Σ3 twist (110) grain boundary in Cu with its tight atom taken out, in a 2-fold cell | LDA (CP2K, on a learned potential's structure) | RA: 0.1899 fΩ m²
a Σ3(111) grain boundary in Cu with O in hole 1 | LDA (SIESTA, on a learned potential's structure, single-ζ) | RA: 0.8372 fΩ m²
(10-12) grain boundary in Ru with C at interstitial site 2, in a 2-fold supercell | r2SCAN (CP2K, on a learned potential's structure) | RA: 0.5323 fΩ m²
Σ13(510) boundary of Mo with S occupying interstitial position 1 | LDA (SIESTA, unrelaxed, basis: double-ζ polarised, transmission mesh ang: 130) | RA: 0.6759 fΩ m²